Simulation summary

Crystal	Symmetry	Theory	ΔE_f [eV/atom]
Sr19V12O49	P3	DFT (r2SCAN)	-3.08
Ti5Mo9P7	P-6	DFT (PBEsol)	-0.70
TiSnO3Te	R-3	DFT (r2SCAN)	-1.97
Rb3AuBi4	P-4m2	DFT (PBE)	-0.25